formula  symmetry  system  functional  remark  result
clean (110) surface of tungsten  -  reaction Hf(NMe2)4 → C8H23HfN4* + H* (by C-H scission; Hf(NMe2)4 = tetrakis(dimethylamido)hafnium) at a full inhibitor layer of aniline (bound by aniline → C6H6N* + ½ H2; 2.0 per nm²), 1.48 nm² supercell  r²SCAN+rVV10  -  transition-state C–H distance (reacting atoms) 1.52 Å; transition-state H–W distance (reacting atoms) 1.83 Å; transition-state C–W distance (reacting atoms) 2.58 Å
(0001)-oriented β-Si₃N₄ with 6.0 NH₂ and 6.0 NH surface species per nm²  -  band of the umbrella of CH3 bonded to Si (one mode per cell) at the reacting site after the step N-H* + SiMe2(NMe2)2 → N-SiMe(NMe2)2* + CH4, cell area 1.5 nm²  r²SCAN+rVV10  not checked against measurements; the product may have lower forms  IIR per cell (E ⊥ surface) 5.3 km/mol
gas-phase dissociative ionization e⁻ + SnEtCl2 → SnCl2 + C2H5⁺ + 2 e⁻  -  -  ωB97M-V//ωB97X-D3(BJ)  not checked against measurements  thermochemical onset at 0 K 8.86 eV
aqueous-phase reaction between HF and GeH₂F(SiH₃) forming GeHF₂(SiH₃) and H₂  -  1 M undissociated species in pure water, implicit solvent only  ωB97M-V/C-PCM//B3LYP-D4  checked against only a few measurements  G(products) − G(reactants) at 25 °C -46.0 kJ/mol
CHC adsorbed on Mo(110) precovered with 14.3 O per nm²  -  1.12 nm² cell  optB88-vdW//rev-vdW-DF2  the same calculation in rev-vdW-DF2 missed its lab check on clean surfaces; the surface itself rearranges; the layer rearranges into a higher form than its reference, and a lower one may exist; the search may have missed a lower arrangement of the layer  formation energy w.r.t. CH₄(g) + H₂(g) 5.25 eV; ΔE_ads relative to the clean surface (positive = weaker adsorption) 4.14 eV
Al-doped ferroelectric HfO₂ (Pca21, 12.5% cation substitution, 3.12% of O sites vacant for charge compensation) with dopants filling adjacent (001) cation planes one after another  -  Pbcm-mediated uniform switching, O displaced through the metal planes, Hf₂₈Al₄O₆₂ supercell, no external stress  HSE06 on r²SCAN+rVV10 geometries  -  theoretical Eg (at the transition state) 5.31 eV
a 6-atom Pt cluster on monolayer WS2  -  lowest form found, unreacted with the surface  rev-vdW-DF2  the same calculation in r2SCAN+rVV10 missed its lab check  Eb = [n E_adatom/slab − E_cluster/slab − (n − 1) E_slab]/n 1.24 eV; adatom detachment energy (one atom, final state an isolated adatom) 1.84 eV; formation energy per atom relative to the bulk metal 1.87 eV; fragmentation energy into adsorbed clusters of 4 and 2 atoms 2.66 eV; fragmentation energy into adsorbed clusters of 3 and 3 atoms 2.91 eV
SrF₂ (111)  -  reaction Sr* + F* + CH3OH(g) → Sr(OCH3)* + HF(g) at a top Sr atom (originally bonded to 7 F), 1.29 nm² surface cell  rev-vdW-DF2//r²SCAN+rVV10  not checked against measurements  ΔE_uptake of the ligand 0.84 eV
InGaZnO₄ quenched into the amorphous state at 270 K ps⁻¹  -  O atom (neighbours Zn at 1.99 Å (which has 3 O), Ga at 1.99 Å (5 O), Ga at 2.05 Å (5 O), In at 2.20 Å (6 O); 2.74 Å from the defect) at an O vacancy (charge 0; the missing O was bonded to 1 Ga and 2 Zn; nearest metals Ga at 1.5 Å, Zn at 1.7 Å, Zn at 1.9 Å, Ga at 2.7 Å and Ga at 2.7 Å)  DFT-r2SCAN  not checked against measurements; a learned potential made the glass; includes a lasting rearrangement of the glass; with the core hole its sign may differ  O 1s binding energy shift in the initial-state approximation, relative to the O mean in the pristine film 0.62 eV; O 1s binding energy shift in the initial-state approximation, relative to the same atom without the defect 1.16 eV
alpha-aluminum(III) oxide  R3̄c, #167  C_Al defect, defect charge 0, electron spin 1/2, point symmetry ~C3  r²SCAN on HSE06 geometries  -  total spin population on the Al atoms 0.04 electrons; total spin population on the C atoms 0.72 electrons; total spin population on the O atoms 0.23 electrons
β-Ga2O3  C2/m  Cr on Ga's site, charge +2, spin 1/2, on the Ga site with 4 O at a mean 1.84 Å, about Cs symmetry  DD-PBE0 on HSE06 geometries  -  total spin population on the Cr atoms 1.00 electrons; total spin population on the Ga atoms 0.02 electrons; total spin population on the O atoms -0.03 electrons
a-HfO₂ (6.7 OH/nm²)  -  reaction O-[C3H9Si]* + MoCl5 → O-MoCl4* + [C3H9Si]Cl at a full inhibitor layer of (dimethylamino)trimethylsilane (bound by SiMe3(NMe2) + H* → SiC3H9* + C2H7N; 2.5 per nm²), less one molecule per cell,, supercell area 1.19 nm², p_gas = 10 Pa  transition-state theory on rev-vdW-DF2//r²SCAN+rVV10  not checked against measurements; one patch of a glass that a learned potential made; other bonds change too; with estimated vibrations  lg(r_net / s⁻¹) per site, competing pathways excluded, T = 250 °C -8.2; lg(r_net / s⁻¹) per site, competing pathways excluded, T = 400 °C -5.3; lg(r_net / s⁻¹) per site, competing pathways excluded, T = 550 °C -4.7